α-cristobalite SiO2(101) with 4.9 single silanols per nm², band of the O-H stretch of OH bonded to Si (one mode per cell) at the reacting site before the step Zn-O-H* + HfCl4 → Zn-O-HfCl3* + HCl (earlier: ZnMe2 binds at O-H and loses Me as CH4, then H2O replaces the grafted group's Me with OH, releasing CH4), 1.6 nm² cell
functional: r2SCAN+rVV10
mean length of the stretching bonds: 0.964 Å
Cartesian force constant between the bond's two atoms (along the bond): 49.1 eV/Å²

TaN in P-62m, (10-10) surface, ε-phase structure, 18.0 Å slab, relaxed in the 1×1 cell, cut between atomic planes 1.50 Å apart, with Ta and N outermost on one side and Ta on the other, on the side cut with Ta and N outermost, for the outermost Ta atom
functional: r2SCAN
remark: r2SCAN probably overstates the clean faces' magnetism; may depend on the slab's thickness
outward displacement from the bulk site: 0.00 Å
lateral displacement from the bulk site: 0.11 Å
Bader charge: 1.09 e
shortest Ta-N distance: 1.913 Å
atomic magnetic moment: 0.28 μB

bare Au(111) substrate, ordered monolayer of the alkyne C8H6 (R-C≡CH → RCC* + ½ H2, R = phenyl), 3.43 molecules per nm², 1 per cell
functional: rev-vdW-DF2
remark: this kind of calculation missed its lab check; such tilts were far too large; without the herringbone reconstruction
tilt of the tails from the surface normal: 34 degrees

volume diffusion of niobium in ruthenium
functional: RPBE
remark: the same calculation in r2SCAN missed its lab check
migration barrier of the pair of substitutional Nb and a vacancy on Ru sites: 2.18 eV

Pd3Ta4Te16 in C2/m, no. 12, r2SCAN structure, axes b < c < a
functional: r2SCAN + spin-orbit coupling + Boltzmann transport with a constant mean free path
remark: the same calculation in r2SCAN missed its lab check; without dispersion, so weakly bound layers or chains may lie too far apart; the mean Hall coefficient's sign depends on the scattering that is assumed; may not be converged; so anisotropic that a polycrystal's value can lie far from the mean
ordinary weak-field Hall coefficient at 295 K (negative if electron-like) (averaged over directions): 3.32 ×10⁻¹⁰ m³/C

oxygen vacancy (V_O) close to the interface of ZnO(11-20) with amorphous Al2O3, 2.1 Å into the amorphous Al2O3 from interface 1, at a site bonded to 3 Al
functional: HISS
remark: one site in one model; shallow levels aren't counted; a lower structure may be missing
stable charge across the gap of ZnO: 2 e

4H-SiC in P63mc, interstitial Cr, 4H polytype, charge +1, 1 unpaired electron, no free-carrier scattering, 1e20 defects/cm³, 300 K, relaxation-time approximation
functional: PBEsol (partly with r2SCAN force constants) + T-matrix and Boltzmann transport
remark: the same calculation in r2SCAN missed its lab check on dopants that give free carriers; the defect's scattering is probably a little low; leaves out scattering by the defect's spin or reorientation
phonon frequency (below which 50% of the heat is carried): 3.3 THz
phonon mean free path (below which 50% of the heat is carried): 890 nm

O-precovered Rh(211) (7.5 O per nm²) with adsorbed O2, 1.07 nm² cell
functional: optB88-vdW//rev-vdW-DF2
remark: the same calculation in rev-vdW-DF2 missed its lab check on clean surfaces; an adsorbed state may be short-lived
adsorption energy (negative if bound): -1.25 eV

rutile tin dioxide, substitutional Cl on the O site, charge +1, no free-carrier scattering, 1e20 defects/cm³, averaged over directions
functional: HSE06 (partly with r2SCAN force constants) + T-matrix and Boltzmann transport
remark: the same calculation in r2SCAN missed its lab check on dopants that give free carriers; rough, as an atom is too loosely held to be harmonic
lattice thermal conductivity at 300 K (with only the defect's mass change): 46.4 W/(m K)

BPSG oxide with atomic ratios B/Si = 3/14 and P/Si = 2/14 (simulation cell Si28B6P4O75), reaction P=O + HCl → P(Cl)-OH of one molecule with one P=O bond, mean over 2 typical bonds
functional: PBE0-D3(BJ) on r2SCAN+rVV10 geometries
remark: barely checked against measurements; the glass is a bond-switching model; probably about 0.2 eV too low, to judge by coupled cluster on molecules; many such bonds gave no path; the molecule may have easier ways to react; at some sites it includes a lasting rearrangement of the glass
transition-state energy (relative to the free gas and the empty glass): 0.87 eV

polar orthorhombic (Pca21) ZrO2 with N on 1.56% of the anion sites and F on 1.56% of the anion sites, stress-free, Zr32O62NF cell, lowest unconstrained path found for polarization reversal in 32 formula units
functional: r2SCAN+rVV10
remark: not checked against measurements; its saddle is one of uniform reversal
switching barrier: 41.4 meV per formula unit

cobalt in P6_3/mmc, no. 194, cleavage along a (0001) plane doped with Au at Co sites, 4.78 Au per nm² or 1 per 4 primitive cells of the plane, neutral cell, cut between atomic planes 1.98 Å apart
functional: PBEsol
traction (at a rigid opening of 0.25 Å): 26.3 GPa
traction (at a rigid opening of 0.45 Å): 32.0 GPa
traction (at a rigid opening of 0.51 Å): 32.3 GPa
traction (at a rigid opening of 0.65 Å): 31.2 GPa
traction (at a rigid opening of 0.9 Å): 26.3 GPa
traction (at a rigid opening of 1.4 Å): 15.1 GPa